Crystal & Symmetry & System & Functional & Calculated band gap [eV] \\
\hline
MgZnGeO$_4$ & Imma & - & HSE06@PBE & 3.73 \\
Li$_2$NbAsO$_6$ & R3 & uniaxial strain ∥ [0001]: +1.5% & GGA-PBEsol & 2.92 \\